Within hybrid DFT (HSE06), the Ru<sub>Te</sub> defect in alpha-tellurium(IV) oxide (remark: this charge state isn't settled) is found to have a d<sub>min</sub>(Ru–O), q = -4 of 2.02 angstrom and a Ru displacement from the ideal lattice site, charge state -4 of 0.20 angstrom.